Calculated properties

CrO₂ (100)/SnF₄ (001) was studied in r2SCAN+rVV10 with HSE06 band edges (remark: this method failed a lab check: a barrier's change between two metals on one substrate), where its n-type Schottky barrier height equals 2.32 eV and its p-type Schottky barrier height equals 3.22 eV. ZrSi in contact with GaAs (001) was studied in r2SCAN with HSE06 band edges (remark: this method failed a lab check: a barrier's change between two contacts on one III–V crystal; this method failed a lab check: a barrier's change between two nitrides or other such compounds on Si or Ge), where its n-type Schottky barrier height equals 0.65 eV and its p-type Schottky barrier height equals 0.58 eV. ScRh3 on ZnO(0001) was studied in r2SCAN with HSE06 band edges (remark: this method failed its lab check), where its n-type Schottky barrier height equals -0.31 eV and its p-type Schottky barrier height equals 2.81 eV. PbF₂ (110) with a Tl (0001) overlayer was studied in r2SCAN+rVV10 with HSE06 band edges, where its n-type Schottky barrier height equals 2.01 eV.